r2SCAN+rVV10 predicts that USn2F8 (C2/m) has an effective density of states in the valence band at 300 K of 1.1e+21 cm^-3, a ΔE to next VB (same spin) of 0.00 eV and an energy offset to the valence-band maximum of the other spin channel of 1.81 eV.